According to RPBE, diffusion of the pair of substitutional Si and a vacancy on Ta sites along the (0001) twin boundary in WC-type TaN (remark: not checked against measurements; not relaxed in its magnetic state) has a minimum migration barrier over directions, relative to the bulk value of -0.01 eV and a migration barrier in the easiest direction minus the bulk's, plus the segregation energy of -1.06 eV.